DFT results

We ran PBEsol on WCo3Si5 (space group I-4m2) (+1.6% biaxial strain in the (001) plane, other dimensions held) and found that its density of states within about 0.2 eV of the Fermi energy is 0.286 states/eV per atom, its total energy per atom referenced to zero strain is 9.323 meV atom⁻¹ and its mean biaxial stress (tension positive) is 6.897 GPa.